Calculated properties

amorphous SiO2 with 4.1×10¹⁴ OH/cm², reaction O-[C5H13O2Si]* + Ru(EtCp)2 → O-Ru(EtCp)* + [C5H13O2Si]EtCp (Ru(EtCp)2 = bis(ethylcyclopentadienyl)ruthenium) at a full inhibitor layer of trimethoxy(propyl)silane (bound by Si(nPr)(OMe)3 + H* → SiC5H13O2* + CH4O; 2.8 per nm²), less one molecule per cell,, slab cell with a surface area of 1.45 nm² / rev-vdW-DF2//r2SCAN+rVV10 (remark: not checked against measurements; from a constrained structure, not a true saddle; one patch of a glass that a learned potential made; the slab has a lower form) / saddle-point energy relative to the isolated reactants: 4.36 eV / activation barrier from the adsorbed state: 5.11 eV